First-principles data

We ran r²SCAN on hexagonal Sr10V6O25 [P-6] and found that its magnetic moment is 0.00 μB/atom.
When orthorhombic HfTa3PbB4 [Cmcm] is calculated with r²SCAN, the elongation of the crystal's equilibrium form is 1.21, the equilibrium crystal shape (ECS) flatness is 11.61, the Wulff area ratio A_{hkl}/A_total for the dominant form is 87 %, the area-averaged γ of the equilibrium crystal shape (ECS) is 0.49 J m-2 and the sphericity (Wulff construction) is 0.39.
When trigonal Ac2Pd6Si(10-10) [P-3m1] is calculated with r²SCAN, the WF is 2.95 eV.
When NaSc7Hf2N10 [R3m] (no spin) is calculated with r²SCAN, the theoretical lowest direct bandgap is 1.15 eV.
We ran RPBE on tetragonal NiPdGe(001) [P4/nmm] and found that its RPBE-calculated hydrogen adsorption energy ΔE_H* is 0.53 eV, its RPBE-calculated sulfur adsorption energy ΔE_S* is 0.09 eV and its RPBE adsorption energy difference E_ads(H) − E_ads(S) is 0.45 eV.
We ran r²SCAN on orthorhombic NbGa2 [Pnma] and found that its density is 8.00 g/cm3, its signed distance to the hull of all other phases (positive above) is -1 meV atom⁻¹, its E_coh is 4.40 eV per atom and its total DOS at the Fermi energy is 0.33 per eV per atom.
When L21 Rh2MnSn (elements: metals) is calculated with r²SCAN, the lowest antisite pair formation energy is 1.26 eV.
When tetragonal BeZnSi2As4 [I-4] is calculated with DD-RSH-CAM with spin-orbit coupling, the theoretical energy by which the lowest direct gap exceeds the band gap with the DD-RSH-CAM functional is 0.00 eV.
We ran r2SCAN, against HSE06's band edges on interstitial Cu in Lu2Si2O7 [P41212] and found that its donor transition level below the conduction band minimum is 1.49 eV, its acceptor level above the VBM is 5.54 eV and its trap depth of the deepest defect level, relative to the nearest band edge is 2.21 eV.
When cubic NaZn3GaS5 [P2_13] is calculated with r2SCAN+rVV10, the density is 3.79 g/cm3, the signed distance to the hull of all other phases (positive above) is 50 meV atom⁻¹ and the E_coh is 3.45 eV per atom.
We ran r²SCAN on tetragonal La11AgAl6B60 [P4/mmm] and found that its volume is 11.2 A^3/atom.
When cubic Ba4Cu3O6(SO4) [I-43m] is calculated with r2SCAN+U, the largest site-resolved magnetic moment is 0.52 μB, the magnetic polarization J is 0.00 T and the min(E_non-FM) − E_FM is -136 meV per magnetic atom.
When monoclinic KLa5C2Cl10 [P2_1/c] is calculated with r²SCAN, the ε_∞ (r2SCAN) is 4.10.
When triclinic Li3MgNbO5 [P-1] is calculated with r²SCAN, the modulus of rigidity is 77 GPa and the Young modulus is 189 GPa.
When the (01-16) surface of SrZr2CN2 [P-3m1] is calculated with r²SCAN, the WF is 2.63 eV.
We ran r2SCAN+rVV10 on orthorhombic Cs2CuTaSe4 [Pmmn] and found that its density is 5.25 g/cm3, its signed distance to the hull of all other phases (positive above) is 6 meV atom⁻¹ and its E_coh is 4.26 eV per atom.
We ran r²SCAN on Ti3Cr2Tc2 [R-3m] and found that its E_form is -0.29 eV per atom.
When trigonal Mg2(O2)Cl2 [P-3m1] is calculated with r2SCAN+rVV10, the volume is 15.4 A^3/atom.
When trigonal Nb3SeS4 [P3m1] is calculated with r2SCAN+rVV10, the volume is 19.0 A^3/atom.
We ran r²SCAN on tetragonal SmBe2Si2(103) [I4/mmm] and found that its surface energy is 0.81 J m-2.
We ran HSE on orthorhombic Cs6Ag3Ta2AsTe4S8 [Fddd] and found that its theoretical energy band gap is 0.37 eV.
When CdZn3In2Al2As4S4 [P1] is calculated with r²SCAN, the magnetic moment is 0.00 μB/atom.
When tetragonal SrLa2Co2ThO8(101) [P4/mmm] is calculated with r²SCAN, the surface energy is 1.00 J m-2.
When triclinic Ba12HgPt5O18(001) [P-1] is calculated with r²SCAN, the surface energy is 0.53 J m-2.